Simulation summary

crystal; symmetry; system; theory; remark; surface energy per unit area [J/m²]; expt.
CdVO3; Pnma, No. 62; (100) surface plane, film thickness 21.4 Å; HSE06; -; 0.65; -
NiCu2Sn4; R-3m; (10-11) surface, 10.8 Å film; r2SCAN; -; 0.73; -
MgCo2B2; I4/mmm, No. 139; (100) surface plane, film thickness 3.4 Å; AM05; doubtful: it includes the strain energy of another functional's geometry; 2.82; -
YRhAl4Ge2; R-3m, No. 166; (11-20) surface plane, film thickness 8.2 Å; PBEsol; -; 1.37; -
TiPt2Zn2; C2/m, No. 12; (110) surface plane, film thickness 9.8 Å; SevenNet-l3i5 (machine-learned potential); -; 1.70; -
Nb3Au; P4/mmm, No. 123; (110) surface plane, film thickness 11.9 Å; HISS; doubtful: it includes the strain energy of another functional's geometry; 2.16; -
Mg5Au3; I4/mcm, No. 140; (100) surface plane, film thickness 10.6 Å; HSE06; doubtful: it includes the strain energy of another functional's geometry; 1.12; -
NaAuO2; Cmcm, No. 63; (100) surface plane, film thickness 9.0 Å; r2SCAN+D4; -; 0.38; -
InGa3; I4/mmm, No. 139; (100) surface plane, film thickness 10.2 Å; LDA; doubtful: it includes the strain energy of another functional's geometry; 0.77; -
SrMgAu2Ga2; P-3m1, No. 164; (10-10) surface plane, film thickness 11.6 Å; LDA; doubtful: it includes the strain energy of another functional's geometry; 1.43; -
YbHg; Pm-3m, No. 221; (110) surface plane, film thickness 13.0 Å; PBEsol; -; 0.88; -
Cs4BeP2; R-3m, No. 166; (11-20) surface plane, film thickness 14.9 Å; PBEsol; -; 0.26; -
LaScO3; P-6m2, No. 187; (11-20) surface plane, film thickness 17.8 Å; HSE06; -; 1.71; -
Ca2Cu2Ga; C2/c, No. 15; (010) surface plane, film thickness 8.3 Å; SevenNet-0 (machine-learned potential); -; 0.67; -
Ir2S3; Pbcn, No. 60; (010) surface plane, film thickness 6.0 Å; HSE06; doubtful: it includes the strain energy of another functional's geometry; 1.48; -
Mg2Ni3As; P63/mmc; (10-10) surface, 4.3 Å film; HSE06; doubtful: it includes the strain energy of another functional's geometry; 1.55; -
Fe2Co3Ge; P-3m1, No. 164; (10-10) surface plane, film thickness 10.3 Å; r2SCAN; -; 2.43; -
Nb5Te4; I4/m, No. 87; (110) surface plane, film thickness 21.8 Å; r2SCAN+SOC; doubtful: it includes the strain energy of another functional's geometry; 0.37; -
PtCu3; I4/mmm; (100) surface, 3.7 Å film; LDA; doubtful: it includes the strain energy of another functional's geometry; 2.13; -
Al3PAs2; Cmc21, No. 36; (010) surface plane, film thickness 10.3 Å; HSE12; doubtful: it includes the strain energy of another functional's geometry; 0.79; -
AuAl; P4/nmm, No. 129; (001) surface plane, film thickness 10.5 Å; PBEsol; -; 1.04; -
Mg4CuZn; I422; (100) surface, 9.8 Å film; PET-MAD-S 1.6 (machine-learned potential); -; 1.09; -
α-cristobalite SiO2; -; (001) surface plane, film thickness 8.8 Å; optB88-vdW; doubtful: it includes the strain energy of another functional's geometry; 1.97; SiO2 (amorphous): mean surface energy 0.26 J/m² (296 K, total surface energy (enthalpy), heat of solution)
Ta2Pd; P4/nmm; (001) surface, 9.3 Å film; PBEsol; -; 3.51; -
ScCo; Pm-3m; (110) surface, 10.9 Å film; r2SCAN+rVV10; -; 2.05; -
CoPt2Cu; R-3m, No. 166; (10-10) surface plane, film thickness 7.8 Å; EAM (force field); -; 2.60; -
CuAl2Se3I; Cm, No. 8; (010) surface plane, film thickness 3.9 Å; PBEsol; -; 0.38; -
WAg; Cmme, No. 67; (100) surface plane, film thickness 9.4 Å; HSE06; doubtful: it includes the strain energy of another functional's geometry; 1.84; -
orthorhombic Pd2Sn; -; (010) surface plane, film thickness 8.7 Å; BLYP; doubtful: it includes the strain energy of another functional's geometry; 0.60; -
body-centered cubic V; -; (111) surface plane, film thickness 16.2 Å; PET-OMAD-S (machine-learned potential); -; 2.77; V (bcc, Im-3m): mean surface energy 2.5 J/m²
Ti3Se; I-4, No. 82; (100) surface plane, film thickness 10.1 Å; r2SCAN; -; 1.84; -
Ba2Pd6CuP; R-3m, No. 166; (11-20) surface plane, film thickness 13.6 Å; r2SCAN; -; 1.03; -